{"formula": "low-cristobalite SiO2 (101) facet terminated by single silanols at 4.9/nm²", "case": "N atom (in C6H20N4Ta; bonded to 2 C and Ta; one of 2 alike) of the adsorbed product of the step O-Ta(NMe2)4* + NH3 → O-Ta(NH2)(NMe2)3* + HNMe2 (earlier: Ta(NMe2)5 binds at O-H and loses NMe2 as HNMe2), surface concentration Γ = 0.61 nm⁻²", "xc": "r2SCAN ΔSCF on r2SCAN+rVV10 geometries", "remark": "its lab check passed, but had no case like this; the product may have lower forms", "N 1s BE (vs. E_vac of the adsorbate-free surface, one-point calibration to experiment) [eV]": 403.67}
{"formula": "InGaZnO4 (space group R3m) doped with 1.4×10²¹ cm⁻³ Re on 11.1% of the Zn sites", "case": "crystal with Ga and Zn in separate layers, periodic array of neutral dopants, at the undoped r2SCAN lattice, site symmetry 1", "xc": "r²SCAN", "remark": "not checked against measurements; the cell's shape limits the site symmetry; another form is close in energy, and other methods may prefer it", "⟨d_NN⟩ around Re [Å]": 2.090, "length of the shortest bond to rhenium [Å]": 2.012, "maximum nearest-neighbor (NN) distance d_max of Re [Å]": 2.268, "magnitude of the Re off-centring from the lattice site [Å]": 0.32, "mean undoped-host bond length at the substitution site [Å]": 1.987}
{"formula": "adsorbed Na monomer on the clean (001) surface of beta-Mo2N", "xc": "rev-vdW-DF2", "remark": "the same calculation in r2SCAN+rVV10 missed its lab check on barriers", "lowest hopping diffusion barrier [eV]": 0.127}
{"formula": "bare Si(100), with buckled dimers (p(2×2))", "case": "Ru atom (in O4Ru; bonded to 4 O) of reacted RuO4 (inserted into a surface Si-Si bond), coverage 0.85 per nm²", "xc": "r2SCAN+rVV10", "remark": "other products may be lower", "shortest Ru–O bond length [Å]": 2.00, "Ru-O bond length (max) [Å]": 2.04, "vertical offset Δz from the highest non-H atom of the pre-adsorption surface [Å]": 1.2}
{"formula": "clean rutile SnO2(110)", "case": "ordered monolayer of the carboxylic acid C3H6O2 (R-COOH → RCOO* + H*, R = ethyl, H* on a surface anion), surface density 4.66 molecules per nm², 2 in each cell", "xc": "BEEF-vdW on rev-vdW-DF2 geometries", "remark": "this kind of calculation missed its lab check; sensitive to the slab's thickness; such changes were mostly too negative; not every molecule is bonded to the surface; protons moved, so the layer isn't quite the equation's product", "coating-induced work function change Δφ from the vacuum level shift under flat-band conditions [eV]": -2.35}
{"formula": "interstitial H near the interface of orthorhombic HfO2(100) on amorphous Al2O3", "case": "6.3 Å into the orthorhombic HfO2 from interface 2, bonded to 1 O at charge +1, bonded to 2 Hf at charge -1", "xc": "HSE06", "remark": "one site in one model; its depth differs with its charge", "total spin magnetization in charge state +1 [Bohr magnetons]": 0.00, "shortest bond length of the H atom, to O, charge state +1 [Å]": 0.966, "partial charge of the hydrogen atom from intrinsic atomic orbitals, charge state +1 [e]": 0.36}
{"formula": "4H-SiC", "sg": "P63mc", "case": "Sc on Si's site next to interstitial F, 4H polytype, charge +1, spin 1/2, on the quasi-cubic site of Si, about Cs symmetry, nucleus: Si with 4 C at 1.86 to 1.89 Å, 4.47 Å from the atom with the most spin, mean of 2 alike", "xc": "r2SCAN on HSE06 geometries", "remark": "rough, as it's sensitive to the k-mesh; the isotropic part lacks core polarization", "isotropic ²⁹Si hyperfine parameter A_iso [MHz]": -3.54, "²⁹Si anisotropic hyperfine parameter b (with A∥ = a + 2b) [MHz]": -2.51}
{"formula": "hydroxylated (0001) surface of α-Al2O3 at a bridging OH coverage of 15.3 nm⁻²", "case": "band of the O-H stretch of hydrogen-bonded OH bonded to two Al (the lower in wavenumber of 2 such; one mode per cell) at the reacting site after the step O-H* + O-HfCl3* → (O)2HfCl2* + HCl (earlier: HfCl4 binds at O-H and loses Cl as HCl), simulation cell of 1.4 nm²", "xc": "r2SCAN+rVV10", "remark": "the product may have lower forms", "mean length of the bonds involved in the stretch [Å]": 0.969, "Cartesian harmonic force constant k coupling the two atoms along their bond [eV/Å²]": 44.9, "H···Cl hydrogen bond distance [Å]": 2.29}
{"formula": "MgO", "sg": "Fm-3m", "case": "N on O's site next to Na on Mg's site, charge 0, spin 1, about C2v symmetry", "xc": "HSE06", "remark": "such values missed their lab check; not corrected for spin contamination; values under 150 MHz may be the supercell's", "spin-spin contribution to the zero-field splitting D [MHz]": 40533, "spin-spin ZFS parameter abs(E_SS) [MHz]": 50}
{"formula": "β-Si3N4(0001) surface terminated with 6.0 NH2 and 6.0 NH per nm²", "case": "band of the antisymmetric Si-N stretch of NH bonded to two Si (one mode per cell) at the reacting site after the step Ru(dmbd)(CO)3 → Ru(dmbd)(CO)2* + CO (dmbd = 2,3-dimethylbutadiene), simulation cell of 1.5 nm²", "xc": "rev-vdW-DF2", "remark": "the product may have lower forms", "mean length of the bonds involved in the stretch [Å]": 1.718}
{"formula": "gas-phase dissociation MnCp(CO)(PF3)⁺ → MnCp(PF3)⁺ + CO", "xc": "ωB97M-V//ωB97X-D3(BJ)", "remark": "not checked against measurements; a ground state's spin is unsure", "energy of dissociation at 0 K [eV]": 0.50}
{"formula": "gaseous tBu", "case": "name: tert-butyl radical", "xc": "binary-encounter-Bethe (BEB) theory on G0W0 levels//ωB97X-D3(BJ)", "remark": "not checked against measurements", "E(σ_max) for electron-impact ionization [eV]": 72}